Calculated properties

Al4In2Te3Se3, free-standing 2D crystal by r²SCAN -> energy of mixing from In2TeSe and Al2TeSe as such sheets 1.635 meV/atom
Al5InTe3Se3, free-standing 2D crystal by GGA-PBEsol -> energy of mixing from In2TeSe and Al2TeSe as such sheets 5.824 meV/atom
AlInTeSe, free-standing 2D crystal by DFT-LDA (remark: doubtful: it includes the strain energy of another functional's geometry) -> energy of mixing from In2TeSe and Al2TeSe as such sheets -8.555 meV/atom